Computed values

cubic cadmium phosphide (Cd<sub>3</sub>P<sub>2</sub>) in Pn-3m / PBEsol (remark: doubtful) / density of states within about 0.2 eV of the Fermi energy 0.100 states/eV per atom
3R-MoSSe in R3m, +3% uniaxial strain along [11-20] / PBE+D3(BJ) / mean atomic volume 18.6 Å^3/atom
cubic strontium zirconate, +3% biaxial strain in the (111) plane, other dimensions held / WC / harmonic mean of the directional hole effective masses 1.299 m0 / ΔE vs. the undeformed cell 28.13 meV per atom / average of the two in-plane principal stresses (tension taken as positive) 9.884 GPa
monoclinic Bi<sub>2</sub>Sn<sub>2</sub>Ni<sub>3</sub> in Cm, -2% uniaxial strain along [100] / r2SCAN / theoretical bandgap energy 0.00 eV
InAl2P2As in P3m1 / revPBE+D3(BJ) / conduction-band effective mass 0.34 m0
Mg3Zn2CdO6 in P31m / PBEsol / conduction-band effective mass 0.22 m0
orthorhombic ZnSbS in Pnma / LAK / theoretical bandgap energy 0.00 eV
monoclinic Mo<sub>2</sub>WS<sub>6</sub> in Cm, -0.75% uniaxial strain along [010] / MACE-MPA-0+D3(BJ) (machine-learned potential) / mean atomic volume 17.5 Å^3/atom